Hf₂Co₃Ga (P6₃/mmc) / r2SCAN / average interband ε₂ between 800 and 2500 nm: 52
HfTi₅ (P-62m) / r2SCAN / average interband ε₂ between 800 and 2500 nm: 40
Y2SiAs (Cmcm) / r2SCAN / average interband ε₂ between 800 and 2500 nm: 14
Mg₃Rh₂IrIn₃ (P-62m) / r2SCAN / average interband ε₂ between 800 and 2500 nm: 28
Hf6P2N (C2/m) / r2SCAN / average interband ε₂ between 800 and 2500 nm: 32
BaRhAl₄ (Pmma) / r2SCAN / average interband ε₂ between 800 and 2500 nm: 23
Pd₇AuP₂ (I4/mmm) / r2SCAN / average interband ε₂ between 800 and 2500 nm: 36
Y₅RhSe₄ (I4/mmm) / r2SCAN / average interband ε₂ between 800 and 2500 nm: 20
NiSiAsP₂ (Cm) / r2SCAN / average interband ε₂ between 800 and 2500 nm: 15
Y2HfAs3 (P-3m1) / r2SCAN / average interband ε₂ between 800 and 2500 nm: 13
La₂Ni₄AgSi₃ (P-4m2) / r2SCAN / average interband ε₂ between 800 and 2500 nm: 29
BaNiCuP₂ (I-4m2) / r2SCAN / average interband ε₂ between 800 and 2500 nm: 18
Ti₆TaNb₂ (Ibam) / r2SCAN / average interband ε₂ between 800 and 2500 nm: 48
BaAuGa₂Si (Imm2) / r2SCAN / average interband ε₂ between 800 and 2500 nm: 28
MgPt₁₂In₃ (P4/mmm) / r2SCAN / average interband ε₂ between 800 and 2500 nm: 32
Hf₂TaAl (P4/mmm) / r2SCAN / average interband ε₂ between 800 and 2500 nm: 23
La₂Ni₃AgGe₄ (P-4m2) / r2SCAN / average interband ε₂ between 800 and 2500 nm: 28
Ta₂Se (C2/m) / r2SCAN / average interband ε₂ between 800 and 2500 nm: 42
MnU₂N₃ (Immm) / r2SCAN / average interband ε₂ between 800 and 2500 nm: 21
ordered W₀.₂₅Mo₀.₇₅ (Cmcm) / r2SCAN / average interband ε₂ between 800 and 2500 nm: 23
LaAgInGa₂ (I-4m2) / r2SCAN / average interband ε₂ between 800 and 2500 nm: 31
Dy₂Ni₃Si₅ (Ibam) / r2SCAN / average interband ε₂ between 800 and 2500 nm: 36
ErFe₆Ge₆ (P6/mmm) / r2SCAN / average interband ε₂ between 800 and 2500 nm: 36
Cu₃Ag (C2/m) / r2SCAN / average interband ε₂ between 800 and 2500 nm: 4.3
Y₂Ir₃CuP₄ (P-4m2) / r2SCAN / average interband ε₂ between 800 and 2500 nm: 28
U₂Co₃Si (P6₃/mmc) / r2SCAN / average interband ε₂ between 800 and 2500 nm: 46
La₂Ni₅Si₄ (Fmmm) / r2SCAN / average interband ε₂ between 800 and 2500 nm: 23
Sc3Au4Sn4 (Immm) / r2SCAN / average interband ε₂ between 800 and 2500 nm: 31
MgIr₄Al₃ (P4/mmm) / r2SCAN / average interband ε₂ between 800 and 2500 nm: 12
FeNi₄Pt (Cmmm) / r2SCAN / average interband ε₂ between 800 and 2500 nm: 44
La₃Pt₇Au₂ (R-3m) / r2SCAN / average interband ε₂ between 800 and 2500 nm: 46
InZr₄S₈ (R-3m) / r²SCAN+rVV10 / average interband ε₂ between 800 and 2500 nm: 3.8